DFT results

clean Ru(0001) surface, trichloro(cyclopentadienyl)hafnium adsorbed on a full inhibitor layer of acetylacetone (enol) (bound by Hacac → C5H7O2* + ½ H2; 2.5 per nm²), less one molecule per cell,, 1.57 nm² periodic slab model by transition-state theory on r²SCAN+rVV10 (remark: not checked against measurements; with estimated vibrations) → Arrhenius activation energy of molecular desorption (250 °C) 1.34 eV, log10 of the prefactor of molecular desorption in s⁻¹ (250 °C) 19.1, log10 of the rate constant of molecular desorption in s⁻¹ (150 °C) 3.2, log10 of the rate constant of molecular desorption in s⁻¹ (250 °C) 6.2, log10 of the rate constant of molecular desorption in s⁻¹ (350 °C) 8.3
clean Mo(110) surface, MoO2Cl2 adsorbed on a full inhibitor layer of benzenethiol (bound by PhSH → C6H5* + S* + ½ H2; 2.0 per nm²), less one molecule per cell,, 1.54 nm² periodic slab model by transition-state theory on rev-vdW-DF2//r²SCAN+rVV10 (remark: not checked against measurements; with estimated vibrations) → Arrhenius activation energy of molecular desorption (400 °C) 4.61 eV, log10 of the rate constant of molecular desorption in s⁻¹ (250 °C) -26.3, log10 of the rate constant of molecular desorption in s⁻¹ (400 °C) -16.4, log10 of the rate constant of molecular desorption in s⁻¹ (550 °C) -10.1